Calculated properties

Calculations on the point defect Mo<sub>V</sub> in a sheet of vanadium tetrafluoride (1 in 4) with LDA yield a lattice parameter a of 4.575 Å, a unit cell dimension b of 5.489 Å, a thickness d from the bottommost to the topmost atom of 3.015 Å, a mean dopant-site bond length (CN = 6) of 1.898 Å and a relative change in area per atom of 0.834 %.